At the HSE06@PBE level, a (11-20) slab of MgS2 in R-3m (5.9 Å film) shows an ionization potential (IP) of 5.48 eV.
According to DFT-PBEsol, a (11-20) slab of HoRbS2 in R-3m (4.0 Å film) (remark: not the ground state) has an ionization potential (IP) of 4.85 eV.
At the DFT-PBEsol level, a (100) slab of HgSSe2Zn2 in I-4m2 (8.0 Å film) shows an ionization potential (IP) of 5.38 eV.
According to hybrid DFT (HSE06), the (001) surface of BaCdO2 in Pnma (6.0 Å film) has an ionization potential (IP) of 5.86 eV.
At the r2SCAN+rVV10 level, the (11-20) surface of Pb2CdSTe2 in P-3m1 (13.0 Å film) (remark: doubtful: the cells may differ in a second way, such as a distortion that only some of them made, so their differences needn't come from the stated change) shows an ionization potential (IP) of 5.07 eV.
According to rVV10, a sheet of Ga2Te5 in C2/m (1 layer) has an ionization potential (IP) of 5.06 eV.
At the DFT (r2SCAN) level, a sheet of ZrBrCl in R3m (4 layers) (remark: doubtful) shows an ionization potential (IP) of 4.18 eV.
At the HSE06+D3(BJ) level, a sheet of InS6Sb3 in P21/m (1 layer) shows an ionization potential (IP) of 6.15 eV.
According to DFT-PBEsol, a (100) film of Fr2SnI4 (about 9 Å thick (on the ordered crystal's own axes), with Br for the outermost I) has an ionization potential (IP) of 4.67 eV.
According to TM, a sheet of AlNaP2Se6 has an ionization potential (IP) of 6.24 eV.
According to DFT (LDA), a (001) slab of alpha-cristobalite BeF2 (9.9 Å film) has an ionization potential (IP) of 9.68 eV.
At the PBEsol+D3 level, a (010) film of Ag2AlF5 (about 14 Å thick (on the ordered crystal's own axes), with Br for the outermost F) shows an ionization potential (IP) of 6.29 eV.
At the DFT (r2SCAN) level, the (11-20) surface of CsScCdBr6 in P312 (3.5 Å film) shows an ionization potential (IP) of 6.68 eV.
At the r2SCAN+D3(BJ) level, a sheet of GeSe6Sn2 in C2/m (1 layer) shows an ionization potential (IP) of 6.13 eV.
According to BLYP+D3(BJ), a (010) slab of Cs2H5N in Cm (4.4 Å film) has an ionization potential (IP) of 2.69 eV.
According to PBEsol+D3(BJ), a sheet of AsP3 (remark: doubtful) has an ionization potential (IP) of 5.80 eV.
At the HISS level, a (100) slab of Cu2Ge3O8 in C2/m (9.6 Å film) (remark: not the ground state) shows an ionization potential (IP) of 8.20 eV.
According to r2SCAN+D3(BJ), a (100) slab of As3BGa2 in I-4m2 (9.4 Å film) has an ionization potential (IP) of 4.73 eV.
At the BEEF-vdW level, a (100) slab of ordered Hg0.4Zn0.6S in Imm2 (7.8 Å film) shows an ionization potential (IP) of 6.20 eV.
At the hybrid DFT (HSE06) level, a (100) slab of Al4GaPSb4 in Imm2 (4.3 Å film) shows an ionization potential (IP) of 5.70 eV.
According to r2SCAN+D4, a (11-20) slab of ordered Ga0.75Al0.25N in R3m (7.9 Å film) has an ionization potential (IP) of 5.82 eV.
According to mTASK, a (010) slab of As2Ca in Pnma (7.6 Å film) has an ionization potential (IP) of 3.77 eV.
According to LDA+SOC, a (010) film of BeZnSe2 (about 8 Å thick ({110} on the underlying cubic axes)) has an ionization potential (IP) of 5.84 eV.
At the DFT-PBEsol level, the (11-20) surface of KHBr2 in P63/mmc (12.8 Å film) shows an ionization potential (IP) of 6.35 eV.